According to RPBE ΔSCF on r2SCAN+rVV10 geometries, a surface Ti atom (bonded to 8 Si, and to F of the adsorbate; 0.1 Å above the adsorbate-free surface's top heavy atom; one of 2 alike) beside reacted hexafluorobutadiene (split into C4F3 (on Si and Ti) and 3 × F (on Ti)) on clean C54-TiSi2(001) (coverage 0.64 per nm²) (remark: its lab check passed, but had no case like this; the thin slab distorts; the surface is metastable, as it has a lower form; other products may be lower) has a core-level Ti 2p3/2 binding-energy shift (relative to the substrate's own line) of 1.04 eV.